OsAl [Pm-3m], In migration by the vacancy mechanism, on Al's site, paired with a vacancy of Al by PBEsol on r²SCAN geometries (remark: not checked against measurements; an upper bound; activation energies built on it missed their lab check) => migration barrier (in all three dimensions) 4.23 eV, top of the highest hop in which the guest moves (above the lowest guest-vacancy pair) 3.74 eV
near-interface B–H complex (B on the Si site) in Si3N4/Si(001), 9.3 Å on the silicon side of interface no. 1 by HISS (remark: one site in one model; not checked against measurements) => binding energy (positive if bound) relative to a free H atom (charge -1 before and after) 1.16 eV, binding energy (positive if bound) relative to a free H atom (Fermi level at the VBM of Si) 2.74 eV, binding energy (positive if bound) relative to a free H atom (Fermi level at mid-gap of Si) 2.04 eV, binding energy (positive if bound) relative to a free H atom (Fermi level at the CBM of Si) 1.34 eV
elemental silicon (Si), defect pair of a fluorine interstitial defect and an oxygen interstitial defect, spin state with total moment 0 μB for defect charge +1 and 1 μB for defect charge 0 by DD-r²SCAN (remark: one charge is never the lowest (negative U); from an extrapolated curve; such barriers missed their lab check, and real ones can be far lower) => classical capture barrier from the configuration-coordinate curves (electron capture at charge +1) 0.03 eV, Marcus capture barrier (electron capture at charge +1) 0.04 eV, Marcus capture barrier (hole capture at charge 0) 0.19 eV
O vacancy with added N near the interface of nitrided SiO2 on the polar faces of 4H-SiC, d = 0.9 Å into nitrided a-SiO2, interface 1 (4H-SiC Si face, (0001)) by HISS (remark: one site in one model; its rebonding leaves an atom further out short of a bond; not checked against measurements) => binding energy (positive if bound) relative to a free N atom (charge +1 before and after) 4.96 eV, binding energy (positive if bound) relative to a free N atom (Fermi level at the VBM of 4H-SiC) 4.16 eV
CCC* dissociation into C2* and C* on the Al/Ru-terminated RuAl(110) surface by optB88-vdW//rev-vdW-DF2 (remark: not checked against measurements) => reaction energy (each species adsorbed separately) -0.32 eV
ferroelectric orthorhombic hafnium(IV) oxide, defect pair of a titanium substitutional on hafnium and a zirconium substitutional on hafnium, charge +1, spin 1/2, about C1 symmetry, nucleus: Ti with 7 O at 1.88 to 2.27 Å, part of the defect, 2.15 Å from the atom with the most spin by PBEsol on HSE06 geometries (remark: not checked against measurements; a lower, rearranged state exists; the electron may be partly the host's own) => quadrupole coupling eQVzz/h of ⁴⁷Ti 30.3 MHz
H2SO4-induced splitting of Al(OH)2(H2O)-NHAl(OH)2(H2O) (AlN model cluster) at its Al–N bond under aqueous conditions, 3 extra explicit H2O, [preassociated etchant] = 1 M, via initial coordination of the entering group to the metal by LC-ωPBE-D3(BJ)/SMD//B3LYP-D4 (remark: this method missed its lab check; the change with temperature is unreliable; the metal has fewer neighbors than in many solids, so may react far more easily than its film; the metal may hold too few waters; ωB97M-V's barriers on metals are below measured ones; forms with a further bridge, which can be much lower, were left out) => log10 of the Eyring rate per bond in s⁻¹ (80 °C, 1 mol/L of preassociated etchant) 1.8, log10 of the Eyring rate per bond in s⁻¹ (160 °C, 1 mol/L of preassociated etchant) 4.0
alpha-quartz silicon(IV) oxide [P3221], defect pair of a phosphorus substitutional on silicon and a zirconium substitutional on silicon, charge 0, spin 1/2, about C1 symmetry, nucleus: P with 4 O at 1.58 to 1.73 Å, part of the defect and with the most spin by r²SCAN on HSE06 geometries (remark: this charge is never the stable one; the isotropic part lacks core polarization) => isotropic ³¹P hyperfine coupling a 3326 MHz, axial ³¹P hyperfine coupling b (A∥ = a + 2b) 147 MHz
reaction SiH3N(CH3)2* → SiH2N(CH3)2* + H* on Si-terminated IrSi(011) (axes b < a < c) precovered with 2.5 CH2CHCH2 per nm², supercell area of 1.57 nm² by harmonic transition-state theory on r²SCAN+rVV10//rev-vdW-DF2 (remark: the same calculation in rev-vdW-DF2 missed its lab check on clean surfaces' barriers; the layer rearranges into a higher form than its reference, and a lower one may exist; it may split as it lands; may be too fast, as any rise to the separated fragments isn't counted) => log10 of the forward rate constant in s⁻¹ (200 °C) 10.9, log10 of the forward rate constant in s⁻¹ (300 °C) 11.1, log10 of the forward rate constant in s⁻¹ (400 °C) 11.3
hafnon (hafnium(IV) silicate), iron substitutional on hafnium, charge state +1, total spin 7/2, approximate point group C1 by PBEsol on HSE06 geometries (remark: not a gapped ground state in this method) => net spin on all the Fe atoms 4.10 electrons, net spin on all the Hf atoms 0.00 electrons, net spin on all the O atoms 2.87 electrons, net spin on all the Si atoms 0.03 electrons
clean (110) surface of InAs, etch step (*AsH)(*Cl)InCl2 → the surface without it + InCl3(g) (InCl3 leaving; once the site has reacted with 3 HCl), 1.57 nm² supercell by r²SCAN+rVV10 (remark: it's only for a move to another site; the saddle may be that of another motion) => zero-point correction to the activation barrier -0.02 eV
a-In-Ga-O (cation ratio In:Ga = 1:2), Ga atom (bonded to 4 O; 3.10 Å from the defect) at an O vacancy (charge +2; the missing O was bonded to 3 Ga; nearest metals Ga at 2.2 Å, Ga at 2.6 Å, Ga at 2.6 Å, Ga at 3.1 Å and Ga at 3.2 Å) by HSE06 on r²SCAN geometries (remark: such values missed their lab check; a learned potential made the glass; includes a lasting rearrangement of the glass) => quadrupole coupling C_Q of ⁷¹Ga 27.9 MHz
Zn4SeS3 [P-43m], germanium substitutional on selenium, ordered alloy by r²SCAN with HSE06 band edges (remark: the host's gap may be too narrow) => transition level above valence band (+1/0) 1.02 eV, transition level below conduction band (+1/0) 2.01 eV, transition level above valence band (0/-1) 1.72 eV, transition level below conduction band (0/-1) 1.32 eV, transition level above valence band (-1/-2) 2.43 eV, transition level below conduction band (-1/-2) 0.60 eV
amorphous In-Ga-Zn oxide (In:Ga:Zn = 2:1:1), In atom (bonded to 5 O; 3.11 Å from the defect) at an O vacancy with one H 2.6 Å away (charge -1; as H on metal; the missing O was bonded to 3 In; the metals nearest to the vacant site are In at 1.7 Å, In at 1.8 Å, In at 2.3 Å, In at 3.1 Å and Ga at 3.4 Å) by r2SCAN meta-GGA (remark: not checked against measurements; a learned potential made the glass; it may ionize in a larger cell; metals trap two of the electrons, and in HSE06 such forms are almost never as stable as charge +1; without the cell's charged background, about 0.2 eV higher per unit of positive charge; with the core hole its sign may differ) => initial-state In 1s binding-energy shift (relative to its element's mean in the defect-free film) -0.31 eV, initial-state In 1s binding-energy shift (relative to the same atom without the defect) 0.12 eV
gas-phase oxidative addition Ir(C2H4)Cp + CH4 → IrH(C2H4)(CH3)Cp by ωB97X-D3(BJ) => Hirshfeld charge on the Ir in the product 0.19 e
gaseous ZrCl3(hmds), name: (bis(trimethylsilyl)amido)trichlorozirconium by ωB97X-D3(BJ) => shortest Zr-Cl distance (center to ligand) 2.334 Å, longest Zr-Cl distance (center to ligand) 2.356 Å, Zr-N distance 1.978 Å, smallest Cl-Zr-Cl angle 103 degrees, largest Cl-Zr-Cl angle 118 degrees, smallest Cl-Zr-N angle 107 degrees
O vacancy decorated with H and F near the interface of amorphous HfO2 on amorphous InGaZnO4, 5.7 Å from interface 1 on the amorphous HfO2 side by HSE06 hybrid DFT (remark: one site in one model; a lower structure may be missing; not checked against measurements) => passivation reaction energy (negative if exothermic) exchanging atoms with H2 molecules and F2 molecules (Fermi level at mid-gap of amorphous InGaZnO4) -4.62 eV, passivation reaction energy (negative if exothermic) from HF (Fermi level at mid-gap of amorphous InGaZnO4) -1.71 eV
atomic iodine adsorbed on the Si-terminated (111) surface of NiSi2 with 1.7 preadsorbed PF3 per nm², supercell area of 1.15 nm² by r²SCAN+rVV10//rev-vdW-DF2 (remark: the same calculation in rev-vdW-DF2 missed its lab check on clean surfaces; an adsorbed state may be short-lived) => adsorption energy (negative if bound) -2.68 eV, change in adsorption energy from the clean surface (positive if weaker) -0.09 eV
bare anatase TiO2(101), reaction AlMe3 → AlMe2* + Me* (dissociative adsorption), 1.16 nm² cell by r²SCAN+rVV10 => Al-O distance at the transition state (a bond that the reaction forms) 1.75 Å, C-Ti distance at the transition state (a bond that the reaction forms) 2.13 Å, Al-C distance at the transition state (a bond that the reaction breaks) 2.87 Å
PH3(ads) on clean Cu(110), associative (non-dissociative) adsorption at 0.93 nm⁻² by RPBE (remark: the same calculation in r2SCAN+rVV10 missed its lab check) => adsorption energy (negative if bound) -0.48 eV
A-lanthanum sesquioxide, manganese substitutional on lanthanum, charge -1, spin 5/2, about C3v symmetry, nucleus: O with 1 Mn at 2.15 Å and 3 La at 2.33 Å, 2.15 Å from the atom with the most spin by HSE06 hybrid DFT => principal ¹⁷O hyperfine value (smallest in size) -6.27 MHz, principal ¹⁷O hyperfine value (middle in size) -6.27 MHz, principal ¹⁷O hyperfine value (largest in size) -9.74 MHz, core-polarization part of the isotropic ¹⁷O hyperfine coupling 1.47 MHz
the reaction TaH3Cp2* + H* → TaH2Cp2* + H2* on N-terminated ε-TaN(10-11) by optB88-vdW//rev-vdW-DF2 (remark: the same calculation in rev-vdW-DF2 missed its lab check; an adsorbate's ring lies on the surface, and has nearly left its metal; the barrier may be far too high, as the path may not begin at the reactant's lowest pose; no saddle, and the path may rise further; a reactant or product has no intact minimum) => energy of the proposed path's top above the separately adsorbed reactants 2.87 eV
2D α-In2Se3-like AlInS2Se with the bottom-to-top atomic sequence S-Al-Se-In-S, the polar form is the one with its fourfold metal below, in a form with sixfold metals and the middle anion off-centre, on its own relaxed lattice by r2SCAN meta-GGA (remark: not checked against measurements) => energy relative to the polar form 80.10 meV per 5-atom cell
aluminium nitride (AlN), defect pair of a boron substitutional on aluminum and a silicon substitutional on aluminum, charge -1, C1 symmetry, local vibrational mode: the 4th highest of 4, in a phonon gap by r2SCAN meta-GGA => share of the mode's kinetic energy (on the defect's B) 0.17, share of the mode's kinetic energy (on a nearby Al, the higher in share of 2 such) 0.10, share of the mode's kinetic energy (on a nearby Al, the lower in share of 2 such) 0.08, share of the mode's kinetic energy (on an N 1.67 Å from the defect's B, the higher in share of 2 such) 0.08, share of the mode's kinetic energy (on an N 1.67 Å from the defect's B, the lower in share of 2 such) 0.05
an O vacancy with added H near the interface of amorphous Al2O3 on β-Ga2O3(-201), 0.7 Å into the amorphous Al2O3 from interface 2 by r2SCAN meta-GGA (remark: one site in one model; the passivant doesn't stay bonded at the defect; its depth differs with its charge; the same calculation in HSE06 missed its lab check) => transition level above valence band of β-Ga2O3 (+3/+1) 2.51 eV
a-In-Ga-O (cation ratio In:Ga = 1:1), O atom (neighbours Ga at 2.00 Å (which has 4 O), In at 2.15 Å (5 O), In at 2.24 Å (6 O), In at 2.39 Å (6 O); 2.19 Å from the defect) at an O vacancy (charge +2; the missing O was bonded to 1 In and 3 Ga; nearest metals Ga at 2.2 Å, Ga at 2.3 Å, Ga at 2.3 Å, In at 2.7 Å and Ga at 3.0 Å) by LAK ΔSCF on r²SCAN geometries (remark: not checked against measurements; a learned potential made the glass; without the cell's charged background, about 0.2 eV higher per unit of positive charge) => core-level O 1s binding-energy shift (relative to its element's mean in the defect-free film) 0.23 eV
reaction Mo(CH2CHCH2)Cp(CO)2* → Mo(CH2CCH2)Cp(CO)2* + H* on Mo(321) precovered with 1.8 CH2CHCH2 per nm², supercell area of 1.67 nm² by optB88-vdW//rev-vdW-DF2 (remark: the same calculation in rev-vdW-DF2 missed its lab check on clean surfaces' barriers; the layer rearranges into a higher form than its reference, and a lower one may exist; the search may have missed a lower arrangement of the layer) => energy of the transition state relative to the gas-phase reactant -3.64 eV
SiMe2(NMe2)2 adsorbed on fluorinated rutile SnO2(110), with 4.7 terminal F and 4.7 bridging F per nm², associative (non-dissociative) adsorption at 0.78 nm⁻² by r²SCAN+rVV10 (remark: not checked against measurements; the gap nearly closes, so it's sensitive to the cell and method; depends on the slab's thickness) => adsorption energy (negative if bound) -1.63 eV
amorphous Si3N4 with 4.3 NH2 and 4.3 NH per nm², etch step (*N)SiF3 + HF(g) + HF(g) → *NH + HF(g) + SiF4(g) (HF breaking the last Si-N back bond, with a second HF as the proton's relay; once the site has reacted with 2 HF), bonded neighbors of one Si in the initial state: F (1.58 Å), F (1.58 Å), F (1.58 Å), N (1.67 Å), lateral cell area 1.16 nm² by ωB97M-V//r²SCAN+rVV10 (remark: r2SCAN+rVV10 missed its lab check on barriers; a higher saddle may lie on the way; its edge-sharing tetrahedra may be unusually reactive; one patch of a glass that a learned potential made; one site of one small amorphous model; the surface is metastable, as it has a lower form) => activation barrier (from the adsorbed state) 1.39 eV, transition-state energy (relative to the separated reactants) -0.16 eV, reverse barrier (from the adsorbed products) 0.92 eV, overall barrier (largest rise from any state to a later one, desorption included) 1.45 eV
the gas-phase abstraction Nb(CH3O)5 + CH3 → Nb(CH3O)4(HCHO) + CH4 by transition-state theory with Eckart tunneling on r²SCAN-D4//ωB97X-D3(BJ) (remark: not checked against measurements) => log10 of the rate constant in cm³ molecule⁻¹ s⁻¹ (100 °C, high-pressure limit) -16.6, log10 of the rate constant in cm³ molecule⁻¹ s⁻¹ (200 °C, high-pressure limit) -16.1, log10 of the rate constant in cm³ molecule⁻¹ s⁻¹ (300 °C, high-pressure limit) -15.7, log10 of the rate constant in cm³ molecule⁻¹ s⁻¹ (400 °C, high-pressure limit) -15.3
a-Ga-Zn-O (cation ratio Ga:Zn = 1:2), Zn atom (bonded to 4 O; 3.62 Å from the defect) at interstitial H (charge -1; as a hydroxyl; nearest metals Ga at 2.4 Å, Zn at 2.4 Å, Zn at 2.5 Å, Zn at 2.6 Å and Zn at 2.7 Å) by r2SCAN meta-GGA (remark: not checked against measurements; a learned potential made the glass; metals trap two of the electrons, and in HSE06 such forms are almost never as stable as charge +1; without the cell's charged background, about 0.2 eV higher per unit of positive charge; with the core hole its sign may differ) => initial-state Zn 1s binding-energy shift (relative to its element's mean in the defect-free film) -0.14 eV, initial-state Zn 1s binding-energy shift (relative to the same atom without the defect) -0.04 eV
monolayer CuSbP2S6 with a CuInP2S6-type structure, relaxed from a polar starting point, upward polarization by r2SCAN meta-GGA (remark: not checked against measurements) => lattice constant 6.248 Å, thickness between its outer atomic planes 3.45 Å, out-of-plane 2D polarization (positive upward) 1.93 pC/m, electrostatic potential step (vacuum above minus below) 0.218 V